Computed values

Q: What does LDA (VWN) give for trigonal VS2 in No. 164?
A: The density of states within about 0.2 eV of the Fermi level is 0.680 states/eV per atom and the mean Fermi velocity is 3.460 10⁵ m/s.

Task: estimate the WC result for tetragonal HfTiC2 in No. 123.
Answer: density of states within about 0.2 eV of the Fermi level 0.152 states/eV per atom and mean Fermi velocity 5.257 10⁵ m/s

Task: estimate the optB86b-vdW result for rocksalt LuBi(001) in No. 225 (slab thickness = 6.1 Å) (remark: doubtful).
Answer: density of states within about 0.2 eV of the Fermi level 0.127 states/eV per atom

Task: estimate the PBE result for PtPdCu2 in C2/m.
Answer: density of states within about 0.2 eV of the Fermi level 0.480 states/eV per atom, mean Fermi velocity 5.967 10⁵ m/s, shear modulus (Hill average) 64.83 GPa, Young's modulus (Hill average) 172.9 GPa, Poisson's ratio (Hill average) 0.333 and longitudinal speed of sound in a polycrystal 4.510 km/s

Task: estimate the LDA result for B2 CoFe in No. 221.
Answer: density of states within about 0.2 eV of the Fermi level 0.858 states/eV per atom, mean Fermi velocity 3.360 10⁵ m/s, spin polarisation near the Fermi level -60.04 % and largest spin moment on one atom 2.711 μB
When it is measured, the ordered moment is 2.8 μB (for Fe, ordered alloy, approximate, neutron diffraction and magnetization).

Task: estimate the PBE result for a thin film exposing the (110) face of NiW (thickness ≈ 9 Å, Pt substituted for the outermost W).
Answer: density of states within about 0.2 eV of the Fermi level 0.982 states/eV per atom

Task: estimate the PBE result for the (100) surface of CaBe2Ge2 in P4/nmm (8.1 Å film).
Answer: density of states within about 0.2 eV of the Fermi level 0.253 states/eV per atom

Task: estimate the PBEsol result for tetragonal W4Ag(110) in No. 139 (slab thickness = 6.8 Å).
Answer: density of states within about 0.2 eV of the Fermi level 0.986 states/eV per atom

Q: What does PBEsol give for tetragonal Co2Ag(110) in No. 139 (slab thickness = 5.7 Å)?
A: The density of states within about 0.2 eV of the Fermi level is 0.847 states/eV per atom, the spin polarisation near the Fermi level is -64.27 % and the largest spin moment on one atom is 1.812 μB.

Task: estimate the PBEsol result for orthorhombic RhPbBi(010) in No. 46 (slab thickness = 10.1 Å).
Answer: density of states within about 0.2 eV of the Fermi level 0.669 states/eV per atom

Task: estimate the PBEsol result for rhombohedral HfZrN2(10-10) in No. 166 (slab thickness = 4.6 Å).
Answer: density of states within about 0.2 eV of the Fermi level 0.414 states/eV per atom

Q: What does PBEsol give for a (10-10) film of FeSe (about 10 Å thick, with S for the outermost Se)?
A: The density of states within about 0.2 eV of the Fermi level is 1.164 states/eV per atom, the spin polarisation near the Fermi level is -38.44 % and the largest spin moment on one atom is 2.285 μB.

Q: What does PBE give for orthorhombic TiGeSi(100) in No. 43 (slab thickness = 4.9 Å)?
A: The density of states within about 0.2 eV of the Fermi level is 0.477 states/eV per atom.

Task: estimate the PBE result for the (100) surface of Fe6AlAsN2 in I-42m (7.8 Å film).
Answer: density of states within about 0.2 eV of the Fermi level 0.945 states/eV per atom, spin polarisation near the Fermi level -29.66 % and largest spin moment on one atom 1.823 μB

Q: What does RPBE give for orthorhombic IrNiSi2 in No. 25?
A: The density of states within about 0.2 eV of the Fermi level is 0.285 states/eV per atom and the mean Fermi velocity is 5.404 10⁵ m/s.

Task: estimate the PBE result for tetragonal MgMnGe(001) in No. 129 (slab thickness = 19.3 Å).
Answer: density of states within about 0.2 eV of the Fermi level 0.571 states/eV per atom and largest spin moment on one atom 2.120 μB

Q: What does revPBE give for trigonal NbMo2(0001) in No. 164 (slab thickness = 14.0 Å)?
A: The density of states within about 0.2 eV of the Fermi level is 0.815 states/eV per atom.

Task: estimate the PBEsol result for orthorhombic TiNiAl4(010) in No. 38 (slab thickness = 3.9 Å).
Answer: density of states within about 0.2 eV of the Fermi level 0.607 states/eV per atom

Task: estimate the PBEsol result for orthorhombic Sc3CoC4(010) in No. 71 (slab thickness = 10.7 Å).
Answer: density of states within about 0.2 eV of the Fermi level 0.525 states/eV per atom

Task: estimate the PBE result for the (001) surface of rock-salt ZrN in Fm-3m (11.4 Å film).
Answer: density of states within about 0.2 eV of the Fermi level 0.346 states/eV per atom

Q: What does LDA give for a thin film exposing the (100) face of InAl6 (slab thickness ca. 14 Å, Miller indices {221} referred to the underlying cubic lattice)?
A: The density of states within about 0.2 eV of the Fermi level is 0.430 states/eV per atom.

Q: What does PBE give for a thin film exposing the (110) face of ZnO (thickness ≈ 10 Å, Cu substituted for the outermost Zn)?
A: The density of states within about 0.2 eV of the Fermi level is 0.331 states/eV per atom, the spin polarisation near the Fermi level is 1.70 % and the largest spin moment on one atom is 0.423 μB.

Task: estimate the PBEsol result for the (11-20) surface of PtCuAl3 in P3m1 (8.4 Å film).
Answer: density of states within about 0.2 eV of the Fermi level 0.288 states/eV per atom

Q: What does r²SCAN give for B1 HfC(001) (slab thickness = 11.5 Å)?
A: The density of states within about 0.2 eV of the Fermi level is 0.127 states/eV per atom.